Computed values

Crystal & Space group & Method & Remark & Energy of mixing from VNbS4 and VTaS4 in the Cmmm structure [meV/atom] \\
\hline
ordered VTa$_{0.5}$Nb$_{0.5}$S$_{4}$ & Immm & DFT (PBEsol) & doubtful: the cell and its end members may not have kept one structure & -1.479 \\